Computed values

Within r2SCAN+rVV10, the reaction Si-CH3 + HF → Si-F + CH4 of one molecule with one Si-CH3 bond in porous OSG low-k dielectric (SiCOH) with Si:CH3 = 3:2 (represented by Si27C18O45H54) (at one 1.84 Å bond picked for a low transition state, with the attacked Si bonded to O at 1.62, O at 1.62, O at 1.63 and C at 1.84 Å, and the leaving C to H at 1.09, H at 1.09, H at 1.10 and Si at 1.84 Å at angles of 110°, 111° and 111° to the bond) (remark: the glass is a bond-switching model) is found to have a ΔE_ZPE (free gas + empty glass → pre-reactive complex) of 0.08 eV, a ZPE of the transition state minus that of the free gas and the empty glass of -0.02 eV and a ZPVE correction to the reaction energy (free molecule and guest-free glass as reactants, by-product released to the gas phase) of 0.04 eV.